{"compound": "AgIn", "space_group": "P-6m2", "system": "(11-20) surface, 7.9 Å film", "method": "DFT (LDA)", "remark": "doubtful", "density of states within about 0.2 eV of the Fermi level [states/eV per atom]": 0.311}
{"compound": "WRh3(0001) slab", "space_group": "P63/mmc, No. 194", "system": "4.4 Å thick film", "method": "DFT-PBEsol", "density of states within about 0.2 eV of the Fermi level [states/eV per atom]": 1.385}
{"compound": "NbWSe4", "space_group": "Cm, No. 8", "method": "PBE+D3(BJ)", "density of states within about 0.2 eV of the Fermi level [states/eV per atom]": 0.496}
{"compound": "bcc W(110) slab", "system": "9.0 Å thick film", "method": "PW91", "density of states within about 0.2 eV of the Fermi level [states/eV per atom]": 0.701}
{"compound": "PdAu", "space_group": "R-3m", "method": "DFT (LDA)", "remark": "doubtful", "density of states within about 0.2 eV of the Fermi level [states/eV per atom]": 0.641}
{"compound": "CoSi2", "system": "(110)-oriented film, thickness ~8 Å, W replacing the outermost Si atoms", "method": "DFT-PBEsol", "density of states within about 0.2 eV of the Fermi level [states/eV per atom]": 0.914, "spin polarisation near the Fermi level [%]": -11.86, "largest spin moment on one atom [μB]": 0.266}
{"compound": "CoAg(11-20) slab", "space_group": "P-6m2, No. 187", "system": "6.7 Å thick film", "method": "DFT-PBEsol", "density of states within about 0.2 eV of the Fermi level [states/eV per atom]": 1.137, "spin polarisation near the Fermi level [%]": -76.64, "largest spin moment on one atom [μB]": 1.774}
{"compound": "SrAu2(11-20) slab", "space_group": "P6/mmm, No. 191", "system": "4.8 Å thick film", "method": "r2SCAN+rVV10", "density of states within about 0.2 eV of the Fermi level [states/eV per atom]": 0.267}
{"compound": "PtPdSi2(010) slab", "space_group": "Pmc21, No. 26", "system": "12.0 Å thick film", "method": "DFT-r2SCAN", "density of states within about 0.2 eV of the Fermi level [states/eV per atom]": 0.458}
{"compound": "MgAl2", "system": "(11-20) film, about 7 Å thick ({110} on the underlying cubic axes)", "method": "DFT (LDA)", "remark": "doubtful", "density of states within about 0.2 eV of the Fermi level [states/eV per atom]": 0.552}
{"compound": "TiMoSi2", "space_group": "P21/m, No. 11", "method": "DFT-PBEsol", "density of states within about 0.2 eV of the Fermi level [states/eV per atom]": 0.551}
{"compound": "PtPdGe2(010) slab", "space_group": "Pmc21, No. 26", "system": "6.2 Å thick film", "method": "DFT-r2SCAN", "density of states within about 0.2 eV of the Fermi level [states/eV per atom]": 0.453}
{"compound": "fcc Pt(001) slab", "system": "3.9 Å thick film", "method": "DFT (LDA)", "density of states within about 0.2 eV of the Fermi level [states/eV per atom]": 1.789}
{"compound": "IrCoGeSi(100) slab", "space_group": "P21, No. 4", "system": "4.6 Å thick film", "method": "optB88-vdW", "density of states within about 0.2 eV of the Fermi level [states/eV per atom]": 0.587}
{"compound": "MnFeSSe", "space_group": "Pmm2, No. 25", "system": "2D form, layer number N = 1", "method": "rVV10", "remark": "doubtful", "density of states within about 0.2 eV of the Fermi level [states/eV per atom]": 0.666, "spin polarisation near the Fermi level [%]": -28.90, "largest spin moment on one atom [μB]": 2.623}
{"compound": "RuPdSi4(11-20) slab", "space_group": "R-3m, No. 166", "system": "4.0 Å thick film", "method": "AM05", "remark": "doubtful: the run may have ended in a false, metastable or unconverged electronic or spin state", "density of states within about 0.2 eV of the Fermi level [states/eV per atom]": 0.578}